Simulation summary

When tetragonal Hf3VO8 (#115) is calculated with DFT (r2SCAN) (remark: doubtful: it includes the strain energy of another functional's geometry), the E_f is -3.36 eV per atom.